Calculated properties

Q: What does r²SCAN give for CaLa<sub>8</sub>Rh<sub>4</sub> (C2/m, no. 12)?
A: The worst-axis ρ<sub>0λ</sub> is 45.5 ×10⁻¹⁶ Ω m².

Q: What does r2SCAN+rVV10 give for Sr<sub>2</sub>CaInN (P4/mmm, no. 123)?
A: The worst-axis ρ<sub>0λ</sub> is 177 ×10⁻¹⁶ Ω m².

Q: What does r2SCAN+rVV10 give for La<sub>2</sub>NiCuBi<sub>4</sub> (P-4m2, no. 115)?
A: The worst-axis ρ<sub>0λ</sub> is 60.2 ×10⁻¹⁶ Ω m².

Task: estimate the r²SCAN result for Mg<sub>2</sub>Ir<sub>5</sub>InSi<sub>2</sub> (P4/mbm, no. 127).
Answer: worst-axis ρ<sub>0λ</sub> 41.2 ×10⁻¹⁶ Ω m²

Q: What does r²SCAN give for LaRuZn<sub>2</sub> (C2/c, no. 15)?
A: The worst-axis ρ<sub>0λ</sub> is 30.3 ×10⁻¹⁶ Ω m².

Q: What does r²SCAN give for Cu<sub>4</sub>TeSe<sub>2</sub>S (I-4, no. 82)?
A: The worst-axis ρ<sub>0λ</sub> is 15.2 ×10⁻¹⁶ Ω m².

Q: What does r²SCAN give for Hf<sub>4</sub>SnSb<sub>7</sub> (Pm, no. 6)?
A: The worst-axis ρ<sub>0λ</sub> is 184 ×10⁻¹⁶ Ω m².

Q: What does r²SCAN give for CoIr3 (Imm2)?
A: The worst-axis ρ<sub>0λ</sub> is 9.13 ×10⁻¹⁶ Ω m² and the spin polarization of the current is -1 %.

Task: estimate the r2SCAN+rVV10 result for Ca3LaY2Te6 (C2/m).
Answer: worst-axis ρ<sub>0λ</sub> 33.2 ×10⁻¹⁶ Ω m²

Task: estimate the r²SCAN result for ErPdZn (P-62m).
Answer: worst-axis ρ<sub>0λ</sub> 20.6 ×10⁻¹⁶ Ω m²

Q: What does r²SCAN give for PdZn<sub>2</sub> (C2/c, no. 15)?
A: The worst-axis ρ<sub>0λ</sub> is 17.3 ×10⁻¹⁶ Ω m².

Q: What does r2SCAN+rVV10 give for LaSnSb<sub>3</sub> (Pbcm, no. 57)?
A: The worst-axis ρ<sub>0λ</sub> is 117 ×10⁻¹⁶ Ω m².

Task: estimate the r²SCAN result for V<sub>2</sub>FePt (P4/mmm, no. 123).
Answer: worst-axis ρ<sub>0λ</sub> 10.2 ×10⁻¹⁶ Ω m² and spin polarization of the current 15 %

Q: What does r²SCAN give for Sc<sub>5</sub>Au<sub>4</sub>Sn (P4/mmm, no. 123)?
A: The worst-axis ρ<sub>0λ</sub> is 22.4 ×10⁻¹⁶ Ω m² and the spin polarization of the current is -11 %.

Task: estimate the r²SCAN result for AgGeIrO<sub>6</sub> (C2/c, no. 15).
Answer: worst-axis ρ<sub>0λ</sub> 327 ×10⁻¹⁶ Ω m²

Q: What does r²SCAN give for Ti<sub>4</sub>V<sub>2</sub>Ga<sub>3</sub>C<sub>3</sub> (C2/c, no. 15)?
A: The worst-axis ρ<sub>0λ</sub> is 29.8 ×10⁻¹⁶ Ω m².

Q: What does r²SCAN give for PdPt<sub>3</sub>As (Cmcm, no. 63)?
A: The worst-axis ρ<sub>0λ</sub> is 12.9 ×10⁻¹⁶ Ω m².

Task: estimate the r²SCAN result for Ir<sub>3</sub>InB<sub>2</sub> (Pmma, no. 51).
Answer: worst-axis ρ<sub>0λ</sub> 38.8 ×10⁻¹⁶ Ω m²

Task: estimate the r²SCAN result for Sr<sub>4</sub>Cu<sub>3</sub>Si (Pmm2, no. 25).
Answer: worst-axis ρ<sub>0λ</sub> 69.8 ×10⁻¹⁶ Ω m² and spin polarization of the current -17 %

Task: estimate the r²SCAN result for MgNiRh (Imma, no. 74).
Answer: worst-axis ρ<sub>0λ</sub> 12.1 ×10⁻¹⁶ Ω m²

Task: estimate the r²SCAN result for Mn<sub>8</sub>N (P4<sub>2</sub>/mnm, no. 136).
Answer: worst-axis ρ<sub>0λ</sub> 18.3 ×10⁻¹⁶ Ω m²

Task: estimate the r²SCAN result for Ti<sub>3</sub>TaMn (C2/m, no. 12).
Answer: worst-axis ρ<sub>0λ</sub> 19.9 ×10⁻¹⁶ Ω m²

Q: What does r²SCAN give for Cu<sub>2</sub>Au<sub>2</sub>Zn<sub>3</sub> (R-3m, no. 166)?
A: The worst-axis ρ<sub>0λ</sub> is 9.29 ×10⁻¹⁶ Ω m².

Q: What does r²SCAN give for Dy<sub>5</sub>Ga<sub>3</sub> (I4/mcm, no. 140)?
A: The worst-axis ρ<sub>0λ</sub> is 51.6 ×10⁻¹⁶ Ω m² and the spin polarization of the current is -13 %.

Task: estimate the r2SCAN+rVV10 result for NiVSe<sub>4</sub> (Cm, no. 8).
Answer: worst-axis ρ<sub>0λ</sub> 54.5 ×10⁻¹⁶ Ω m² and spin polarization of the current 12 %

Q: What does r2SCAN+rVV10 give for SnTeSe (Pnma)?
A: The worst-axis ρ<sub>0λ</sub> is 564 ×10⁻¹⁶ Ω m².

Q: What does r²SCAN give for Cu<sub>3</sub>Sn (R-3m, no. 166)?
A: The worst-axis ρ<sub>0λ</sub> is 15.4 ×10⁻¹⁶ Ω m².

Task: estimate the r²SCAN result for Pt<sub>8</sub>Ga<sub>2</sub>As (P4/mmm, no. 123).
Answer: worst-axis ρ<sub>0λ</sub> 24.1 ×10⁻¹⁶ Ω m²

Q: What does r²SCAN give for NbVSi4 (P2)?
A: The worst-axis ρ<sub>0λ</sub> is 23.1 ×10⁻¹⁶ Ω m².

Task: estimate the r²SCAN result for V<sub>4</sub>SiSb<sub>2</sub> (I4/mcm, no. 140).
Answer: worst-axis ρ<sub>0λ</sub> 41.8 ×10⁻¹⁶ Ω m²

Q: What does r²SCAN give for La<sub>4</sub>CoRu<sub>3</sub>Si<sub>4</sub> (P-4m2, no. 115)?
A: The worst-axis ρ<sub>0λ</sub> is 25.3 ×10⁻¹⁶ Ω m².

Q: What does r²SCAN give for Ba2Ni (P42/mnm)?
A: The worst-axis ρ<sub>0λ</sub> is 55.5 ×10⁻¹⁶ Ω m².